We ran rev-vdW-DF2 on CHC on Rh(211) with 19.7 preadsorbed O atoms per nm² (1.07 nm² cell) (remark: the surface itself rearranges; the layer rearranges into a higher form than its reference, and a lower one may exist; an adsorbed state may be short-lived; may include a further rebuilding of the surface) and found that its shortest C-Rh distance (adsorbate C, surface Rh) is 1.94 Å, its r(C–C) within the adsorbate is 1.42 Å and its carbon–hydrogen bond length in the adsorbate is 1.10 Å.